Relaxed structures from a DFT study of the step Cl* + H* → HCl(g) (at neighbouring atoms of two dimers in one row (Si-Cl and Si-H)) on otherwise clean Si0.75Ge0.25(001)-2×1

They can include metastable forms, forms that only their symmetry keeps from distorting, and reference structures, such as a clean host or a free molecule. Many lattices were held, and may come from another functional. Learned potentials proposed many of the starting structures, and made any amorphous part.

A slab (1 Cl, 28 Ge, 33 H and 84 Si atoms), relaxed in r2SCAN+rVV10 with the first 64 atoms held:
146
Lattice="15.5313 0 0 0 15.5313 0 0 0 21" pbc="T T F"
H 13.59 0.77 4.75
H 13.59 3.112 4.75
H 9.707 4.653 4.75
H 13.59 4.653 4.75
H 9.707 6.995 4.75
H 13.59 6.995 4.75
H 1.941 8.536 4.75
H 1.941 10.878 4.75
H 1.941 0.808 4.782
H 5.824 0.808 4.782
H 9.707 0.808 4.782
H 1.941 3.074 4.782
H 5.824 3.074 4.782
H 9.707 3.074 4.782
H 1.941 4.691 4.782
H 5.824 4.691 4.782
H 1.941 6.957 4.782
H 5.824 6.957 4.782
H 5.824 8.574 4.782
H 9.707 8.574 4.782
H 13.59 8.574 4.782
H 5.824 10.84 4.782
H 9.707 10.84 4.782
H 13.59 10.84 4.782
H 1.941 12.457 4.782
H 5.824 12.457 4.782
H 9.707 12.457 4.782
H 13.59 12.457 4.782
H 1.941 14.723 4.782
H 5.824 14.723 4.782
H 9.707 14.723 4.782
H 13.59 14.723 4.782
Si 1.941 1.941 5.75
Si 5.824 1.941 5.75
Si 9.707 1.941 5.75
Ge 13.59 1.941 5.75
Si 1.941 5.824 5.75
Si 5.824 5.824 5.75
Ge 9.707 5.824 5.75
Ge 13.59 5.824 5.75
Ge 1.941 9.707 5.75
Si 5.824 9.707 5.75
Si 9.707 9.707 5.75
Si 13.59 9.707 5.75
Si 1.941 13.59 5.75
Si 5.824 13.59 5.75
Si 9.707 13.59 5.75
Si 13.59 13.59 5.75
Si 0 1.941 7.123
Ge 3.883 1.941 7.123
Si 7.766 1.941 7.123
Si 11.649 1.941 7.123
Ge 0 5.824 7.123
Si 3.883 5.824 7.123
Si 7.766 5.824 7.123
Si 11.649 5.824 7.123
Si 0 9.707 7.123
Si 3.883 9.707 7.123
Si 7.766 9.707 7.123
Si 11.649 9.707 7.123
Ge 0 13.59 7.123
Ge 3.883 13.59 7.123
Si 7.766 13.59 7.123
Si 11.649 13.59 7.123
Si 15.516 0.031 8.496
Si 3.88 3.91 8.497
Si 7.68 3.888 8.461
Si 11.675 3.88 8.463
Si 15.478 3.851 8.498
Si 0.031 7.794 8.486
Si 3.933 7.767 8.465
Ge 7.755 7.766 8.533
Ge 11.694 7.769 8.514
Si 3.876 11.624 8.484
Si 7.737 11.644 8.46
Si 11.652 11.646 8.457
Si 15.509 11.621 8.483
Si 7.749 15.53 8.483
Ge 11.699 15.53 8.52
Ge 3.938 -0.001 8.559
Si 9.693 11.615 9.735
Si 1.924 0.013 9.792
Si 1.904 3.879 9.765
Ge 9.668 3.891 9.768
Si 1.99 7.771 9.754
Si 1.921 11.647 9.765
Si 9.692 15.527 9.799
Si 13.56 3.847 9.915
Si 5.785 3.9 9.909
Si 5.798 7.754 9.934
Si 9.747 7.759 9.864
Ge 13.574 11.645 9.938
Ge 5.804 11.666 9.938
Si 13.65 0.018 9.961
Ge 13.674 7.779 9.979
Si 5.888 15.524 9.964
Si 1.927 1.946 11.097
Si 9.686 1.919 11.133
Si 1.93 5.826 11.076
Si 1.942 9.708 11.09
Si 9.719 9.737 11.136
Si 9.684 13.546 11.05
Si 1.938 13.598 11.084
Si 9.711 5.824 11.171
Si 13.541 1.944 11.343
Si 13.66 13.621 11.333
Ge 5.782 1.961 11.362
Ge 5.806 5.823 11.39
Ge 13.598 5.766 11.402
Ge 5.809 9.673 11.397
Si 13.617 9.722 11.41
Si 5.806 13.623 11.368
Si 3.72 1.856 12.639
Si 11.527 1.873 12.615
Si 0.147 5.712 12.645
Si 3.725 5.927 12.632
Si 3.735 9.552 12.649
Si 11.595 9.566 12.648
Si 7.896 9.685 12.626
Si 0.125 9.821 12.631
Si 0.121 13.477 12.619
Si 7.855 13.565 12.57
Si 3.766 13.734 12.603
Ge 11.595 13.711 12.594
Ge 0.047 2.047 12.661
Ge 7.831 2.1 12.742
Ge 7.898 5.813 12.728
Si 11.545 5.907 12.681
Si 8.784 0.032 13.36
Si 2.856 3.894 13.367
Si 10.664 3.899 13.407
Si 0.99 7.77 13.363
Si 10.841 11.609 13.372
Ge 2.902 11.652 13.42
Si 0.978 15.509 13.391
Si 8.492 11.646 13.776
Si 8.569 7.814 13.875
Si 11.007 0.036 14.059
Si 0.652 3.916 14.126
Si 3.203 7.742 14.082
Si 0.595 11.654 14.092
Ge 3.277 0.008 14.221
Ge 11.058 7.763 14.235
Ge 8.407 3.937 14.358
H 8.157 11.689 15.226
Cl 7.656 7.901 15.751

A slab (1 Cl, 28 Ge, 33 H and 84 Si atoms), relaxed in rev-vdW-DF2 with the first 64 atoms held:
146
Lattice="15.5313 0 0 0 15.5313 0 0 0 21" pbc="T T F"
H 13.59 0.77 4.75
H 13.59 3.112 4.75
H 9.707 4.653 4.75
H 13.59 4.653 4.75
H 9.707 6.995 4.75
H 13.59 6.995 4.75
H 1.941 8.536 4.75
H 1.941 10.878 4.75
H 1.941 0.808 4.782
H 5.824 0.808 4.782
H 9.707 0.808 4.782
H 1.941 3.074 4.782
H 5.824 3.074 4.782
H 9.707 3.074 4.782
H 1.941 4.691 4.782
H 5.824 4.691 4.782
H 1.941 6.957 4.782
H 5.824 6.957 4.782
H 5.824 8.574 4.782
H 9.707 8.574 4.782
H 13.59 8.574 4.782
H 5.824 10.84 4.782
H 9.707 10.84 4.782
H 13.59 10.84 4.782
H 1.941 12.457 4.782
H 5.824 12.457 4.782
H 9.707 12.457 4.782
H 13.59 12.457 4.782
H 1.941 14.723 4.782
H 5.824 14.723 4.782
H 9.707 14.723 4.782
H 13.59 14.723 4.782
Si 1.941 1.941 5.75
Si 5.824 1.941 5.75
Si 9.707 1.941 5.75
Ge 13.59 1.941 5.75
Si 1.941 5.824 5.75
Si 5.824 5.824 5.75
Ge 9.707 5.824 5.75
Ge 13.59 5.824 5.75
Ge 1.941 9.707 5.75
Si 5.824 9.707 5.75
Si 9.707 9.707 5.75
Si 13.59 9.707 5.75
Si 1.941 13.59 5.75
Si 5.824 13.59 5.75
Si 9.707 13.59 5.75
Si 13.59 13.59 5.75
Si 0 1.941 7.123
Ge 3.883 1.941 7.123
Si 7.766 1.941 7.123
Si 11.649 1.941 7.123
Ge 0 5.824 7.123
Si 3.883 5.824 7.123
Si 7.766 5.824 7.123
Si 11.649 5.824 7.123
Si 0 9.707 7.123
Si 3.883 9.707 7.123
Si 7.766 9.707 7.123
Si 11.649 9.707 7.123
Ge 0 13.59 7.123
Ge 3.883 13.59 7.123
Si 7.766 13.59 7.123
Si 11.649 13.59 7.123
Ge 11.697 -0.001 8.55
Si 15.516 0.038 8.512
Si 15.48 3.845 8.52
Si 3.873 3.916 8.515
Si 7.675 3.888 8.474
Si 11.676 3.88 8.473
Si 0.041 7.802 8.504
Si 3.929 7.767 8.481
Ge 11.691 7.768 8.54
Si 3.874 11.617 8.5
Si 7.748 11.644 8.473
Si 11.649 11.646 8.466
Si 15.519 11.614 8.504
Si 7.752 15.529 8.497
Ge 3.938 -0.001 8.598
Ge 7.753 7.765 8.558
Si 1.909 0.014 9.838
Si 1.905 3.878 9.806
Ge 9.668 3.889 9.808
Si 1.992 7.775 9.795
Si 1.929 11.645 9.805
Si 9.7 11.609 9.769
Si 9.68 15.522 9.846
Si 13.556 3.842 9.936
Si 5.78 3.903 9.926
Si 9.743 7.755 9.916
Si 13.66 0.025 9.995
Si 5.787 7.752 9.963
Ge 13.687 7.786 10.02
Ge 13.574 11.645 9.966
Ge 5.809 11.669 9.965
Si 5.905 15.52 10
Si 1.925 5.827 11.128
Si 1.944 9.711 11.15
Si 9.684 13.534 11.101
Si 1.939 13.596 11.135
Si 1.919 1.946 11.156
Si 9.68 1.912 11.199
Si 9.714 5.823 11.239
Si 9.724 9.736 11.19
Si 13.531 1.949 11.38
Ge 5.776 1.967 11.403
Ge 5.802 5.819 11.438
Ge 5.808 9.669 11.45
Si 5.812 13.627 11.414
Si 13.676 13.629 11.37
Ge 13.596 5.755 11.454
Si 13.616 9.73 11.469
Si 7.856 13.567 12.63
Si 3.713 1.85 12.706
Si 11.53 1.867 12.679
Ge 0.028 2.072 12.739
Si 0.148 5.705 12.717
Si 3.717 5.936 12.7
Si 3.735 9.53 12.728
Si 11.596 9.552 12.714
Si 7.903 9.686 12.694
Si 0.122 9.839 12.701
Si 0.122 13.47 12.681
Ge 11.61 13.74 12.659
Si 3.773 13.751 12.657
Ge 7.819 2.126 12.839
Ge 7.896 5.803 12.823
Si 11.547 5.92 12.76
Si 8.8 0.038 13.432
Si 2.842 3.897 13.437
Si 0.992 7.776 13.431
Si 10.851 11.616 13.435
Si 10.668 3.898 13.491
Ge 2.899 11.653 13.499
Si 0.976 15.513 13.464
Si 8.491 11.653 13.852
Si 8.586 7.825 13.96
Si 11.036 0.052 14.188
Si 3.215 7.733 14.207
Si 0.558 11.661 14.213
Ge 3.302 0.007 14.348
Si 0.634 3.935 14.262
Ge 11.097 7.769 14.388
Ge 8.404 3.944 14.53
H 8.156 11.696 15.315
Cl 7.619 7.93 15.837

A slab (1 Cl, 28 Ge, 33 H and 84 Si atoms), relaxed in PBEsol with the first 64 atoms held:
146
Lattice="15.5313 0 0 0 15.5313 0 0 0 21" pbc="T T F"
H 13.59 0.77 4.75
H 13.59 3.112 4.75
H 9.707 4.653 4.75
H 13.59 4.653 4.75
H 9.707 6.995 4.75
H 13.59 6.995 4.75
H 1.941 8.536 4.75
H 1.941 10.878 4.75
H 1.941 0.808 4.782
H 5.824 0.808 4.782
H 9.707 0.808 4.782
H 1.941 3.074 4.782
H 5.824 3.074 4.782
H 9.707 3.074 4.782
H 1.941 4.691 4.782
H 5.824 4.691 4.782
H 1.941 6.957 4.782
H 5.824 6.957 4.782
H 5.824 8.574 4.782
H 9.707 8.574 4.782
H 13.59 8.574 4.782
H 5.824 10.84 4.782
H 9.707 10.84 4.782
H 13.59 10.84 4.782
H 1.941 12.457 4.782
H 5.824 12.457 4.782
H 9.707 12.457 4.782
H 13.59 12.457 4.782
H 1.941 14.723 4.782
H 5.824 14.723 4.782
H 9.707 14.723 4.782
H 13.59 14.723 4.782
Si 1.941 1.941 5.75
Si 5.824 1.941 5.75
Si 9.707 1.941 5.75
Ge 13.59 1.941 5.75
Si 1.941 5.824 5.75
Si 5.824 5.824 5.75
Ge 9.707 5.824 5.75
Ge 13.59 5.824 5.75
Ge 1.941 9.707 5.75
Si 5.824 9.707 5.75
Si 9.707 9.707 5.75
Si 13.59 9.707 5.75
Si 1.941 13.59 5.75
Si 5.824 13.59 5.75
Si 9.707 13.59 5.75
Si 13.59 13.59 5.75
Si 0 1.941 7.123
Ge 3.883 1.941 7.123
Si 7.766 1.941 7.123
Si 11.649 1.941 7.123
Ge 0 5.824 7.123
Si 3.883 5.824 7.123
Si 7.766 5.824 7.123
Si 11.649 5.824 7.123
Si 0 9.707 7.123
Si 3.883 9.707 7.123
Si 7.766 9.707 7.123
Si 11.649 9.707 7.123
Ge 0 13.59 7.123
Ge 3.883 13.59 7.123
Si 7.766 13.59 7.123
Si 11.649 13.59 7.123
Ge 11.7 -0.001 8.53
Si 15.516 0.034 8.495
Si 15.475 3.849 8.501
Si 3.876 3.913 8.499
Si 7.673 3.888 8.46
Si 11.675 3.88 8.461
Si 0.036 7.797 8.488
Si 3.936 7.767 8.466
Ge 7.757 7.766 8.54
Ge 11.697 7.768 8.522
Si 3.875 11.621 8.485
Si 7.737 11.644 8.46
Si 11.65 11.646 8.454
Si 15.507 11.618 8.487
Si 7.752 15.53 8.481
Ge 3.94 0 8.572
Si 9.693 11.609 9.736
Si 1.918 0.017 9.802
Si 1.903 3.88 9.771
Ge 9.666 3.889 9.773
Si 1.993 7.774 9.76
Si 1.922 11.648 9.77
Si 9.687 15.522 9.81
Si 13.556 3.845 9.914
Si 5.78 3.903 9.908
Si 5.797 7.753 9.938
Si 9.748 7.757 9.88
Ge 13.568 11.644 9.942
Ge 5.803 11.666 9.941
Si 13.658 0.023 9.966
Ge 13.685 7.781 9.99
Si 5.9 15.524 9.968
Si 1.92 1.949 11.111
Si 9.682 1.914 11.149
Si 1.927 5.829 11.084
Si 1.94 9.711 11.1
Si 9.684 13.536 11.058
Si 1.935 13.598 11.09
Si 9.714 5.82 11.192
Si 9.723 9.74 11.151
Si 13.538 1.948 11.344
Si 13.668 13.625 11.331
Ge 5.779 1.965 11.361
Ge 5.809 5.823 11.397
Ge 13.599 5.759 11.41
Ge 5.806 9.67 11.405
Si 13.617 9.725 11.421
Si 5.803 13.626 11.369
Si 3.718 1.842 12.645
Si 11.529 1.86 12.621
Si 3.723 5.944 12.635
Si 7.896 9.683 12.639
Si 0.124 9.84 12.641
Si 0.122 13.462 12.625
Si 7.85 13.57 12.567
Ge 11.602 13.737 12.596
Si 3.764 13.758 12.604
Ge 0.038 2.068 12.677
Si 0.149 5.694 12.657
Si 11.55 5.918 12.699
Si 3.731 9.529 12.659
Si 11.598 9.544 12.66
Ge 7.823 2.129 12.763
Ge 7.899 5.804 12.757
Si 8.808 0.048 13.316
Si 2.838 3.897 13.328
Si 1.005 7.77 13.325
Si 10.834 11.611 13.323
Si 10.646 3.898 13.38
Ge 2.892 11.653 13.395
Si 0.998 15.511 13.351
Si 8.498 11.654 13.771
Si 8.59 7.817 13.89
Si 11.012 0.043 14.1
Si 3.201 7.736 14.12
Si 0.59 11.658 14.128
Si 0.655 3.921 14.171
Ge 3.277 0.01 14.256
Ge 11.073 7.762 14.28
Ge 8.416 3.941 14.411
H 8.195 11.701 15.243
Cl 7.696 7.909 15.784
